[DFT (r2SCAN)] triclinic vanadium sesquisulfide in P-1, no. 2, (11-1) surface, terminated by 3 S over 4 V: surface energy σ = 0.62 J/m²
[DFT (r2SCAN)] tetragonal BaCu2Sb2 in I4/mmm, no. 139, (116) surface, terminated by CuSb2 over Ba3Cu4Sb2: surface energy σ = 0.55 J/m²
[r²SCAN+rVV10] monoclinic CuTe2I in P2_1/c, no. 14, (100) surface, terminated by I over Cu: surface energy σ = 0.33 J/m²
[DFT (r2SCAN)] EuSn in Cmcm, (110) surface, ending in Eu over Sn: surface energy σ = 0.88 J/m²